First-principles data

formula  space group  method  B0 [GPa]
Co₄Pd₆Pt₄Be  I4/mmm, tetragonal  r2SCAN  199